Simulation summary

We ran SevenNet-l3i5+D3(BJ) (machine-learned potential) on PbCaZrTiO₆ (space group I-4, no. 82) and found that its largest normal-mode wavenumber at the simulation cell's Brillouin-zone center is 791.2 cm-1.
When the lithium silver gold fluoride Li₃AgAuF₅ (space group Imm2, no. 44) is calculated with PET-MAD-S 1.6 (machine-learned potential), the largest normal-mode wavenumber at the simulation cell's Brillouin-zone center is 520.8 cm-1.
When ordered InSe₀.₅S₀.₅ (space group P4/mmm, no. 123) is calculated with PET-MAD-S 1.6 (machine-learned potential), the largest normal-mode wavenumber at the simulation cell's Brillouin-zone center is 156.7 cm-1 and the mixing energy relative to InSe and InS in the Fm-3m structure is 10.94 meV per atom.
When Cs₄NaLiCo₂F₁₂ (space group R3m, no. 160) is calculated with PBEsol, the largest normal-mode wavenumber at the simulation cell's Brillouin-zone center is 496.9 cm-1 and the largest atomic spin magnetic moment is 2.974 Bohr magnetons.
We ran r²SCAN on the magnesium lead bromide MgPb₂Br₆ (space group P-31m, no. 162) and found that its largest normal-mode wavenumber at the simulation cell's Brillouin-zone center is 191.2 cm-1.
When a two-dimensional structure of ordered In₀.₇₅Ga₀.₂₅S is calculated with PET-MAD-S 1.6 (machine-learned potential), the largest normal-mode wavenumber at the simulation cell's Brillouin-zone center is 333.2 cm-1 and the alloy formation energy referenced to the corresponding GaS and InS sheets is 16.81 meV per atom.
We ran PBE on Ag₄SO (space group P-43m, no. 215) and found that its largest normal-mode wavenumber at the simulation cell's Brillouin-zone center is 475.4 cm-1 and its mixing energy relative to Ag₂O and Ag₂S in the Pn-3m structure is -12.20 meV per atom.
When ordered Mg₀.₂₅Cd₀.₇₅S (space group Pm-3m, no. 221) is calculated with LDA, the largest normal-mode wavenumber at the simulation cell's Brillouin-zone center is 279.5 cm-1 and the mixing energy relative to CdS and MgS in the Fm-3m structure is 12.32 meV per atom.
We ran PBEsol on aluminum nitride (AlN) (space group Fm-3m, no. 225) and found that its largest normal-mode wavenumber at the simulation cell's Brillouin-zone center is 709.6 cm-1.
We ran PBE on TiZrO4 (space group I-4m2) and found that its largest normal-mode wavenumber at the simulation cell's Brillouin-zone center is 809.3 cm-1.
We ran PBE on the tin zirconium titanium oxide Sn₂ZrTiO₆ (space group P4mm, no. 99) and found that its largest normal-mode wavenumber at the simulation cell's Brillouin-zone center is 783.4 cm-1 and its directionally averaged hole effective mass (harmonic mean) is 0.541 m0.
When ordered In₀.₇₅Ga₀.₂₅Sb (space group P-43m, no. 215) is calculated with PBEsol, the largest normal-mode wavenumber at the simulation cell's Brillouin-zone center is 195.7 cm-1 and the mixing energy relative to InSb and GaSb in the F-43m structure is 9.209 meV per atom.
We ran PBE on ordered Al₀.₅Ga₀.₅N (space group Cm, no. 8) and found that its largest normal-mode wavenumber at the simulation cell's Brillouin-zone center is 696.4 cm-1 and its mixing energy relative to GaN and AlN in the P63mc structure is 3.549 meV per atom.
When LaScBr₄Cl₂ (space group Pm, no. 6) is calculated with r²SCAN+D3(BJ), the largest normal-mode wavenumber at the simulation cell's Brillouin-zone center is 252.8 cm-1.
When AlSb (space group I-4m2) is calculated with r²SCAN+D3(BJ), the largest normal-mode wavenumber at the simulation cell's Brillouin-zone center is 348.1 cm-1.
When LiNbO3-type nickel titanate is calculated with r²SCAN (remark: not the ground state), the largest normal-mode wavenumber at the simulation cell's Brillouin-zone center is 766.2 cm-1 and the largest atomic spin magnetic moment is 1.623 Bohr magnetons. Experimentally, NiTiO3 (trigonal, R-3) has an ordered moment of 2.2 μB (for Ni, 4.2 K).